Calculated properties

According to LDA on r²SCAN+rVV10 geometries, a free-standing ZrO2 slab (parent phase: polar orthorhombic Pca21, orientation: (001), cation layers: 6) (P ∥ c, 4 H2O(ads) per face and 1 H⁺ transferred (+ face → − face) per 27 Å² cell) (remark: not checked against measurements; rough, as the bare film leaves this phase) has an energy change per cell on H2O uptake, relative to the bare film (negative if favourable) of -12.279 eV.